DFT results

Sr5Ca (space group Pmmn), Ti substitutional on Ca (Ti_Ca), substituted fraction x = 1/4 by DFT (r2SCAN) (remark: doubtful: the moment doesn't fit the electron count, so bands are partly filled on this k-mesh) => net spin magnetic moment per cell 9.753 μB, maximum local spin moment 2.833 μB
TaVMo8Si6 (space group C2), neutral missing Si atom (Va_Si) (next to 8 Mo, 1 Ta and 1 V), 32-atom supercell by DFT (r2SCAN) => density of electronic states g(E) within roughly 0.4 eV on either side of the Fermi level 0.615 states/eV per atom
KGaS2 (space group Pna21) by DFT (r2SCAN) => hole effective mass (harmonic mean over directions) 1.091 m₀
VB3(001) surface (space group C2/m), 5.5 Å thick film by DFT (r2SCAN) => mean nearest-neighbour distance 1.741 angstrom, separation of the film's two opposite outermost atomic planes 4.007 angstrom, shortest interatomic distance 1.617 angstrom
Ti2Pt2Se7Te (space group Pm), Ga substitutional on Pt (Ga_Pt) (next to 5 Se and 1 Te), substituted fraction x = 1/4 by v2-sregTM => density of electronic states g(E) within roughly 0.4 eV on either side of the Fermi level 0.440 states/eV per atom
WCl4 (space group C2/m) by SCAN+rVV10 => formation energy from the elements -1.04 eV/atom; vs experimental value: formation enthalpy -448 kJ/mol (298 K)
Rh4InSe8 (space group I-4m2), Te substituting for Se (4-fold site), 1 in 16 by BEEF-vdW => density of electronic states g(E) within roughly 0.4 eV on either side of the Fermi level 0.490 states/eV per atom
TaNb7 (space group I4/mmm), (100) surface, 6.9 Å film by DFT (PBEsol) => WF 4.73 eV
VFe2Pt2 (space group C2/m) by DFT (PBEsol) (remark: doubtful) => net magnetization 0.90 μB/atom
Ni2SeTe2(001) surface (space group P-1), 9.9 Å thick film by DFT-LDA => density of electronic states g(E) within roughly 0.2 eV on either side of the Fermi level 0.697 states/eV per atom
Au3In5Sb (space group Imm2) by DFT (PBEsol) => density of electronic states g(E) within roughly 0.2 eV on either side of the Fermi level 0.318 states/eV per atom, polycrystalline shear modulus in the Voigt-Reuss-Hill approximation 20.18 GPa, Young's modulus (Voigt–Reuss–Hill average) 55.51 GPa, polycrystalline Poisson's ratio ν (Hill average) 0.375, longitudinal wave velocity of the polycrystalline aggregate 3.177 km/s, polycrystalline transverse sound velocity 1.419 km/s
Cs3RbAu4O4 (space group Imm2) by DFT-LDA (remark: doubtful: it includes the strain energy of another functional's geometry) => formation energy from the elements -0.96 eV/atom
ScTlGeBr6 (space group P312), (11-20) surface, 14.0 Å film by DFT-LDA => ionization potential (IP) 6.66 eV
Ti3AgCu4 (space group Pmm2), neutral missing Ti atom (v_Ti) (next to 8 Cu and 4 Ti), 32-atom supercell, elemental reference states by hybrid DFT (HSE06) (remark: doubtful: it includes the strain energy of another functional's geometry) => E_f 1.50 eV
TaCuAl6 (space group P4/mmm), neutral O interstitial, 32-atom cell by DFT (PBEsol) => density of electronic states g(E) within roughly 0.4 eV on either side of the Fermi level 0.460 states/eV per atom
Co2PtTe6(11-20) surface (space group P-31m), 13.4 Å thick film by HISS (remark: doubtful: it includes the strain energy of another functional's geometry) => specific surface energy 0.89 J m⁻²
RhCo2Ag (space group P3m1), Zn substitutional on Co (Zn_Co) (next to 9 Co and 3 Rh), substituted fraction x = 1/18 by DFT (r2SCAN) (remark: doubtful: the cells may differ in a second way, such as a distortion that only some of them made, so their differences needn't come from the stated change) => substitutional energy -0.24 eV
TaRh2 (space group Cmmm), (100) surface, 3.9 Å film by BEEF-vdW (remark: doubtful: it includes the strain energy of another functional's geometry) => specific surface energy 2.50 J m⁻²
WCrB(100) surface (space group Pnma), 8.8 Å thick film by DFT (PBEsol) => density of electronic states g(E) within roughly 0.2 eV on either side of the Fermi level 0.725 states/eV per atom
Sc4PdAu2Ga (space group R-3m) by OFR2 => density of electronic states g(E) within roughly 0.4 eV on either side of the Fermi level 0.691 states/eV per atom
ZrCu2Ga(10-10) surface (space group P6_3/mmc), 7.2 Å thick film by DFT (PBEsol) => specific surface energy 2.26 J m⁻²
MnAl, (100) film, about 8 Å thick (on the ordered crystal's own axes), with In for the outermost Al by DFT-LDA => WF 4.62 eV
YHOS(010) surface (space group P2_1/m), 3.9 Å thick film by hybrid DFT (HSE06) => separation of the film's two opposite outermost atomic planes 4.104 angstrom, shortest interatomic distance 0.957 angstrom
CsIF (space group I4/mmm) by HSE12 => computed band gap 3.37 eV
YScN2 (space group Pmm2), C substitutional on N (C_N) (site 6 of 8), substituted fraction x = 1/16 by r2SCAN+D3(BJ) (remark: doubtful: it includes the strain energy of another functional's geometry) => substitutional energy 4.22 eV
1T-HfS2 (space group P-3m1) by DFT-LDA (remark: doubtful: it includes the strain energy of another functional's geometry) => formation energy from the elements -1.70 eV/atom
Ag2B2SSe3 (space group C2), (100) surface, 9.0 Å film by vdW-DF-cx (remark: doubtful: it includes the strain energy of another functional's geometry) => specific surface energy 0.75 J m⁻²
Sc5Se4S (space group I4/m), neutral missing Sc atom (v_Sc) (next to 2 S and 4 Se), 30-atom supercell by DFT (r2SCAN) => average outward displacement of the defect's nearest neighbors 0.010 angstrom, largest host-atom relaxation distance 0.108 angstrom
Zr6C2N(001) surface (space group P4_2/mnm), 10.0 Å thick film by HISS => WF 3.09 eV
ThCr2Si2-type SmCo2Si2(101) surface, 7.2 Å thick film by DFT (PBEsol) => WF 4.61 eV
MgPtSn (space group P-62m) by r2SCAN+D3(BJ) => computed band gap 0.00 eV
Pb2InGa3O8 (space group R-3m) by MACE-MPA-0+D3(BJ) (machine-learned potential) => formation energy from the elements -1.70 eV/atom